{"compound": "platinum tin antimonide (Pt2SnSb)", "space_group": "#187", "method": "DFT (r2SCAN)", "magnetization M [μB/atom]": 0.00}
{"compound": "Zn15Ge", "space_group": "P-6m2", "method": "r2SCAN+rVV10", "magnetization M [μB/atom]": 0.00}
{"compound": "Ag8 Bi1 Cs20 Cu2 Ta9 Te40", "space_group": "#22", "method": "r2SCAN+rVV10", "magnetization M [μB/atom]": 0.00}
{"compound": "VSbO5", "space_group": "Pnma", "method": "r2SCAN+U+rVV10", "magnetization M [μB/atom]": 0.00}
{"compound": "yttrium hafnium oxide (Y2HfO5)", "space_group": "#2", "method": "DFT (r2SCAN)", "magnetization M [μB/atom]": 0.00}
{"compound": "intermetallic Mg3Ni2", "space_group": "#213", "method": "DFT (r2SCAN)", "magnetization M [μB/atom]": 0.00}
{"compound": "actinium ruthenium rhodium germanide (Ac2RuRhGe2)", "space_group": "#115", "method": "DFT (PBEsol)", "magnetization M [μB/atom]": 0.00}
{"compound": "sodium lanthanum zirconium oxide (NaLaZr2O6)", "space_group": "#26", "method": "DFT (r2SCAN)", "magnetization M [μB/atom]": 0.00}
{"compound": "InSn3Bi", "space_group": "P21/m", "method": "r2SCAN+rVV10", "magnetization M [μB/atom]": 0.00}
{"compound": "Rb2Te3", "space_group": "Immm", "method": "r2SCAN+rVV10", "magnetization M [μB/atom]": 0.00}
{"compound": "Ti3Nb3Pb2B", "space_group": "P-62m", "method": "DFT (PBEsol)", "magnetization M [μB/atom]": 0.00}
{"compound": "NiCu11Ge4", "space_group": "P21/m", "method": "hybrid DFT (HSE06)", "magnetization M [μB/atom]": 0.00}
{"compound": "Ca2Zr3O8", "space_group": "C2/m", "method": "r2SCAN0", "magnetization M [μB/atom]": 0.00}
{"compound": "gold indium gallium oxide (AuInGa14O24)", "space_group": "#1", "method": "r2SCANh", "magnetization M [μB/atom]": 0.00}
{"compound": "scandium palladium germanide (Sc3Pd20Ge6)", "space_group": "#225", "method": "DFT (r2SCAN)", "magnetization M [μB/atom]": 0.00}
{"compound": "As2 Mo1 Nb1 S4", "space_group": "#2", "method": "DFT (r2SCAN)", "magnetization M [μB/atom]": 0.00}